Calculated properties

4H-SiC, H-P pair (H_i–P_Si), most stable geometry for each charge state by HSE (remark: the pair may not be bound; its two charges lie on unlike sites or axes; not checked against measurements) -> E(2+/0) - E_VBM 1.34 eV, d(E_T − E_V)/dp, +2/0 level 1 meV/GPa, pressure derivative of the (+2/0) level depth below the conduction-band minimum 1 meV/GPa
wurtzite AlN with 8.33% Ga and 8.33% La on the cation sublattice, zero pressure, one Al40Ga4La4N48 SQS by r²SCAN+rVV10 -> effective coordination number of Al 4.0, d_mean(Al), bond length 1.903 Å, effective coordination number of Ga 4.0, d_mean(Ga), bond length 1.967 Å, effective coordination number of La 4.0, d_mean(La), bond length 2.299 Å